DFT results

Within vdW-DF-cx, a substitutional Au impurity at the Cu site (Au_Cu) in AlCuMo3Nb3 (R3) (1 out of 4) is found to have an electronic density of states near the Fermi level (within about 0.4 eV) of 1.075 states/eV per atom.
Within HISS, an InKS(001) slab (Cmcm) (6.0 Å thin film) is found to have a theoretical band gap Eg of 2.18 eV.
Within GW (G0W0@r2SCAN), an aluminium selenide(110) slab (Imm2) (14.5 Å thin film) is found to have a theoretical Eg (direct) of 3.903 eV. When bulk Al2Se3 (wurtzite, P63mc) is measured, the band gap is 3.1 eV (298 K).
Within PET-MAD-S 1.6 (machine-learned potential), a Nb3N(100) slab (Pnma) (8.2 Å thin film) is found to have a surface energy per unit area of 2.46 J/m^2.
Within DFT-HSE06, BaLa2Pt (R-3m) is found to have an electronic density of states near the Fermi level (within about 0.4 eV) of 1.282 states/eV per atom.
Within DFT-HSE06, a neutral Sc vacancy in Sc4BiSb2 (I-42d) (28-atom cell) is found to have an electronic density of states near the Fermi level (within about 0.4 eV) of 0.759 states/eV per atom.
Within BLYP, a substitutional Ta impurity at the Mo site (Ta_Mo) in MoIrO5 (Amm2) (1 out of 4) (remark: doubtful: the average over energy may be far from the value at the Fermi level itself, and can even change the other way) is found to have an electronic density of states near the Fermi level (within about 0.4 eV) of 0.277 states/eV per atom.
a BaO3(010) slab (Aea2) (10.7 Å thin film) was studied in DFT-PBEsol, where its surface energy per unit area equals 0.38 J/m^2.
Sc2Ti2N3 (P-1) was studied in HSE12, where its electronic density of states near the Fermi level (within about 0.4 eV) equals 0.261 states/eV per atom.
Within DFT (LDA), Au4Ag3CuO8 (Pm) (remark: doubtful: it includes the strain energy of another functional's geometry) is found to have a heat of formation of -0.24 eV atom⁻¹.
Within AM05, a Ruddlesden-Popper Fe2Sr3O6(101) slab (11.2 Å thin film) (remark: not the ground state) is found to have an electronic density of states near the Fermi level (within about 0.2 eV) of 0.396 states/eV per atom, an electron spin polarization in an energy window around EF of -52.41 % and a largest local magnetic moment (spin contribution) of 3.791 Bohr magnetons.
Within SevenNet-l3i5 (machine-learned potential), a neutral S vacancy (V_S) (site 4 of 4) in Ag2SbAlS4 (P1) (32-atom cell, μi = μi(pure element)) is found to have a formation energy E_f of 1.65 eV.